First-principles data

nickel monosilicide (111) (Pnma), outer planes as cut: Si/Ni/Ni/Si at depths of 0.0/0.7/1.0/1.7 Å, axes: 5.2 × 3.4 × 5.6 Å; RPBE//rev-vdW-DF2 (remark: not checked against measurements; the surface reconstructs far from this termination); γ_surf 1.56 J/m^2
unsupported 6-cation-layer HfO2 (110) slab cleaved from the tetragonal P42/nmc phase, 1 adsorbed H2O per face per 26 Å² surface unit cell, indices based on a 3.6 × 3.6 × 5.2 Å unit cell; PBEsol on r2SCAN+rVV10 geometries (remark: the same calculation in r2SCAN+rVV10 missed its lab check; it may have no barrier to the lower form; only metastable); γ_surf (mean of both faces, relative to the crystal and free H2O at 0 K) 0.72 J/m^2
a free-standing (010) film of 10 cation layers cut from β (C2/m) Ga2O3, indexed on a 12.2 × 3.0 × 5.8 Å cell, with 3 × (O replaced by NH) on each face per 69 Å² cell; r2SCAN on r2SCAN+rVV10 geometries (remark: not checked against measurements); γ_surf (mean of both faces, relative to the crystal and free NH3 and H2O at 0 K) 1.89 J/m^2; energy relative to the bulk β (C2/m) phase and free NH3 and H2O at 0 K 407.6 meV per cation; formation energy per NH replacing one O of the pristine slab, using NH3 and producing H2O (negative if favorable) 0.520 eV
free-standing rutile (P42/mnm) TiO2(101) slab with 6 cation layers, 2×1 slab model with a 50 Å² cross section, 3 H2O added to each of its two faces; PBEsol on r2SCAN+rVV10 geometries (remark: the same calculation in r2SCAN+rVV10 missed its lab check); γ_surf (mean of both faces, relative to the crystal and free H2O at 0 K) -0.12 J/m^2; ΔE_ads per H2O vs. the bare slab (exothermic if negative) -1.297 eV
unsupported 5-cation-layer Hf0.5Zr0.5O2 (101) slab cleaved from the tetragonal P42/nmc phase, 1 HF adsorbed on each side of the slab per 45 Å² cell, Hf and Zr on alternating planes, indexed to a 3.6 × 3.6 × 5.2 Å bulk cell; r2SCAN on r2SCAN+rVV10 geometries (remark: not checked against measurements); γ_surf (mean of both faces, relative to the crystal and free HF at 0 K) 0.44 J/m^2; energy measured from the monoclinic (P21/c) bulk and a reservoir of free HF at 0 K 238.8 meV per cation; energy of the uncleaved crystal above the bulk monoclinic phase (space group P21/c) 114.1 meV per cation; ΔE_ads per HF vs. the bare slab (exothermic if negative) -2.344 eV
m-ZrO2 (001) slab in vacuum (P21/c, 6 cation layers), 2 substitutional (NH)_O per 27 Å² of each surface; HSE06 on r2SCAN+rVV10 geometries (remark: not checked against measurements); γ_surf (mean of both faces, relative to the crystal and free NH3 and H2O at 0 K) 2.65 J/m^2; formation energy relative to bulk monoclinic P21/c and gas-phase NH3 and H2O at 0 K 740.3 meV per cation; formation energy per NH replacing one O of the pristine slab, using NH3 and producing H2O (negative if favorable) 0.984 eV
free-standing rutile (P42/mnm) SnO2(101) slab with 6 cation layers, with 1 × (3 O → 2 N) substitution on each surface per 27 Å² cell; r2SCAN on r2SCAN+rVV10 geometries (remark: not checked against measurements); γ_surf (mean of both faces, relative to the crystal and free NH3 and H2O at 0 K) 4.24 J/m^2; energy relative to the bulk rutile (P42/mnm) phase and free NH3 and H2O at 0 K 1198.7 meV per cation; substitution energy relative to the bare film per 3 O replaced with 2 N, with NH3 as reactant and H2O as product (negative if favourable) 4.269 eV; magnitude of the vacuum-level offset between the two faces 0.00 eV
hafnium monosilicide (201) (Pnma), outer planes as cut: Si/Si/HfSi/Hf at depths of 0.0/0.3/0.9/1.5 Å, axes: 6.9 × 3.8 × 5.2 Å; r2SCAN+rVV10//rev-vdW-DF2 (remark: not checked against measurements); γ_surf (at mid-range chemical potentials) 2.52 J/m^2